First-principles data

Task: estimate the SevenNet-0 (machine-learned potential) result for NbTi<sub>3</sub> in I4/mmm.
Answer: atomic volume 17.6 A^3/atom